beta-CdUO4; DFT (r2SCAN); ρ: 8.05 g/cm3; energy relative to competing phases: -54 meV/atom; E_coh per atom: 5.64 eV atom⁻¹